DFT results

[LDA] cubic GaN, Rh_Ga center, substituted fraction x = 1/16: total spin magnetic moment of the cell = 2.001 μ_B, max. atomic spin moment ms = 1.020 μ_B
[vdW-DF2] wurtz-stannite Ag2CdSiS4, Bi_Cd center, substituted fraction x = 1/4: total spin magnetic moment of the cell = 1 μ_B, max. atomic spin moment ms = 0.567 μ_B
[N12] ZnWO4 (space group P2/c, No. 13), vanadium atom occupying a zinc lattice site, substituted fraction x = 1/4: total spin magnetic moment of the cell = 3 μ_B, max. atomic spin moment ms = 2.160 μ_B
[r2SCAN+rVV10] La3MnGaS7 (space group P63, No. 173), As_S center (site 1 of 3), substituted fraction x = 1/14 (remark: not the ground state): total spin magnetic moment of the cell = 9 μ_B, max. atomic spin moment ms = 4.266 μ_B
[PBEsol] Cd4Zn2S5Te (space group Cm, No. 8), neutral V_Cd center (site 1 of 4), 24 atoms/cell (remark: doubtful: it relaxed to a cell whose proportions differ from the given one's by over 8%): total spin magnetic moment of the cell = 0.805 μ_B, max. atomic spin moment ms = 0.129 μ_B
[BEEF-vdW] PbFe2HfO6 (space group Amm2, No. 38), neutral V_O center (next to 2 Fe and 1 Hf), 30 atoms/cell (remark: not the ground state): total spin magnetic moment of the cell = 28 μ_B, max. atomic spin moment ms = 3.894 μ_B
[r2SCAN+rVV10] CsNaPbF6 (space group P312, No. 149), neutral V_F center, 27 atoms/cell: total spin magnetic moment of the cell = 1 μ_B, max. atomic spin moment ms = 0.161 μ_B
[PBEsol] SrCaY4S8 (space group R3m, No. 160), neutral Sr_Y center (6-fold site), 28 atoms/cell: total spin magnetic moment of the cell = 0.933 μ_B, max. atomic spin moment ms = 0.128 μ_B
[PBEsol] In5AlAs6 (space group P3m1), neutral Al-on-As antisite (site 4 of 6), 36-atom cell (remark: doubtful): total spin magnetic moment of the cell = 0.111 μ_B, max. atomic spin moment ms = 0.006 μ_B
[r2SCAN] ScAlO3 perovskite, Pb_Sc center, substituted fraction x = 1/8: total spin magnetic moment of the cell = 1 μ_B, max. atomic spin moment ms = 0.205 μ_B
[HSE06] Ta2MnSe4 (space group P-1), neutral Mn vacancy, 28-atom cell: total spin magnetic moment of the cell = 3.925 μ_B, max. atomic spin moment ms = 4.374 μ_B
[r2SCAN+D4] LiZn2GaO4 (space group I-42m, No. 121), Ag_Zn center, substituted fraction x = 1/8: total spin magnetic moment of the cell = 1 μ_B, max. atomic spin moment ms = 0.313 μ_B
[PBEsol] La4SSe5 (space group Immm, No. 71), neutral V_Se center (site 1 of 2), 30 atoms/cell (remark: doubtful: the moment doesn't fit the electron count, so bands are partly filled on this k-mesh): total spin magnetic moment of the cell = 0.666 μ_B, max. atomic spin moment ms = 0.049 μ_B
[MS1] InGaAlP3 (space group Pm), Pb substituting for Ga (site 1 of 2), 1 in 4 (remark: doubtful): total spin magnetic moment of the cell = 0.258 μ_B, max. atomic spin moment ms = 0.035 μ_B
[DD-r2SCANH] Mg2CdZn2Te5 (space group I-4m2, No. 119), Bi_Mg center, substituted fraction x = 1/6: total spin magnetic moment of the cell = 1 μ_B, max. atomic spin moment ms = 0.324 μ_B
[AK13] Li17CoO18 (space group R3m, No. 160), pair in the far arrangement: total spin magnetic moment of the cell = 1.999 μ_B, max. atomic spin moment ms = 0.492 μ_B